Q: What does PBEsol give for MgLaNO (No. 123)?
A: The G<sub>Hill</sub> is 71.18 GPa, the polycrystalline Young's modulus (Hill) is 179.7 GPa, the C11 is 187.0 GPa, the C12 is 70.57 GPa, the C13 is 88.48 GPa and the C33 is 300.3 GPa.